Eliashberg theory (on r2SCAN's linear response, with PBEsol's spin-orbit correction) gives HfZrMo4 (F-43m, No. 216) a Sommerfeld coefficient γ in r2SCAN, with any correction for spin-orbit coupling of 8.90 mJ/(mol K²), a superconducting temperature by anisotropic Eliashberg theory in r2SCAN, with any correction for spin-orbit coupling of 0.0 K, an electron-phonon coupling λ of 0.28, a superconducting temperature by isotropic Eliashberg theory of 0.0 K, a product of λ and the phonons' mean square energy in r2SCAN, with any correction for spin-orbit coupling of 126 meV² and a logarithmic mean energy of the phonons that couple in r2SCAN, with any correction for spin-orbit coupling of 18.8 meV.
BSE on r2SCAN predicts that AgCd2GaS4 (Pmn21) has a linear dichroism of the S K edge of 0.09 Mb and a depth of the S K edge's first peak under the conduction band by the Bethe-Salpeter equation of -1.0 eV.
r2SCAN predicts that the (011) surface of InSi3C3N (Pm) (remark: may be polar) has a surface energy of 2.09 J/m².
a fit to the RPA's screening (on r2SCAN's bands) gives La2B4O9 (P-1, No. 2) an inverse range of the screening of 1.48 Å⁻¹.
TASK predicts that TbSF (P4/nmm) (remark: 4f levels left out) has a calculated band gap of 2.41 eV.
r2SCAN predicts that the (101) surface plane of HfZr5N5 (C2/m, No. 12) has a work function of 2.53 eV.
HSE06 gives La3InTe2 (Immm, No. 71) (remark: without scattering by electrons; metallic, and in good metals electrons carry most of the heat; the lattice part leaves out scattering by electrons, so may be too high) a lattice thermal conductivity along a at 300 K by the Boltzmann equation in HSE06 of 11.73 W/(m K), a lattice thermal conductivity along b at 300 K by the Boltzmann equation in HSE06 of 19.31 W/(m K), a lattice thermal conductivity along c at 300 K by the Boltzmann equation in HSE06 of 11.61 W/(m K), a mean lattice thermal conductivity with one isotope of each element at 300 K by the Boltzmann equation in HSE06 of 14.39 W/(m K) and a lattice thermal conductivity in its best direction at 300 K by the Boltzmann equation in HSE06 of 19.31 W/(m K).
r2SCAN gives the (11-22) surface plane of DyCd2 (P6/mmm, No. 191) a surface energy of 1.02 J/m².